DFT results

C₁₄H₈F₁₂FeP₂ [C2/c] was studied in r²SCAN+rVV10, where its nearest neighbours (C–H) equals 1.08 Å, its nearest neighbours (C–F) equals 1.34 Å, its nearest neighbours (C–C) equals 1.42 Å, its nearest neighbours (C–P) equals 1.79 Å and its nearest neighbours (Fe–C) equals 2.02 Å.
Ba₆RhPd₂Ag [R3] was studied in r2SCAN meta-GGA, where its elastic constant (C11) equals 29.9 GPa, its elastic constant (C12) equals 14.7 GPa, its elastic constant (C13) equals 13.5 GPa, its elastic constant (C33) equals 29.4 GPa, its elastic constant (C44) equals 10.8 GPa and its elastic constant (C14) equals -0.6 GPa.